First-principles data

Calculations on L12 Fe₃Ga (space group Pm3̄m) with HSE06 yield a magnetization M of 2.12 μ_B/atom.
With PBEsol, we obtain for a (112̄0)-oriented surface of CoPt₂Cu₂ (space group R3m) (6.7 Å slab) a magnetization M of 0.45 μ_B/atom.
With r2SCAN+rVV10, we obtain for a (101̄0)-oriented surface of Ni₂H (space group P3̄m1) (10.9 Å slab) a magnetization M of 0.31 μ_B/atom.
Calculations on a (010)-oriented surface of ordered Mn₂Ga₀.₅Al₂.₅ (space group C2/m) (7.9 Å slab) with r2SCAN yield a magnetization M of 1.30 μ_B/atom.
With LDA, we obtain for Fe₃Co₂ (space group P4/mmm) a magnetization M of 2.30 μ_B/atom.
With LDA+U, we obtain for PuOI (space group P4/nmm) a magnetization M of 1.67 μ_B/atom.
Calculations on Zr₄Fe₂As₃ (space group Amm2) with r2SCAN yield a magnetization M of 0.46 μ_B/atom.
With r2SCAN+D3(BJ), we obtain for a 2D form of tolbachite (cupric chloride) (2L) (remark: doubtful) a magnetization M of 0.33 μ_B/atom.